First-principles data

CsRb$_2$Ag$_3$As$_2$ (space group R$\bar{3}$m, rhombohedral)
functional: PET-OMat-S (machine-learned potential)
ΔE$_f$: -0.4 eV atom⁻¹

Ir8Ni (space group I4/mmm)
functional: SevenNet-0 (machine-learned potential)
ΔE$_f$: 0.0 eV atom⁻¹

TaNb$_2$Si$_4$Ge$_2$ (space group P1, triclinic)
functional: OFR2
ΔE$_f$: -0.4 eV atom⁻¹

CdAlAsSe (space group R3m, rhombohedral)
functional: PBEsol+D3
remark: doubtful: it includes the strain energy of another functional's geometry
ΔE$_f$: -0.5 eV atom⁻¹

Mn2Ir2Ni5 (space group C2/m)
functional: r2SCAN
ΔE$_f$: -0.1 eV atom⁻¹

Pb4ZnSnHg2Te8 (space group C2/m)
functional: HSE06
remark: doubtful: it includes the strain energy of another functional's geometry
ΔE$_f$: -0.3 eV atom⁻¹

Cs$_4$Pd$_2$TeSe$_3$ (space group Pm, monoclinic)
functional: r²SCAN+D3(BJ)
ΔE$_f$: -1.0 eV atom⁻¹

alpha-tungsten monoboride
functional: PET-MAD-S 1.6 (machine-learned potential)
ΔE$_f$: -0.4 eV atom⁻¹
expt.: formation enthalpy -63 kJ/mol, or -0.326 eV/atom (α, tetragonal Bg α-MoB-type, 298 K)